Simulation summary

atomic F on the Al-terminated θ-CuAl2(001) surface, 1.4 fluorine atoms per square nanometre, energetically most favourable site
functional: rev-vdW-DF2
remark: not fully relaxed
Δz of F from the topmost clean-surface atoms (positive outward): 2.02 Å
closest fluorine–aluminum contact distance: 1.70 Å
q$_{Bader}$(F): -0.88 e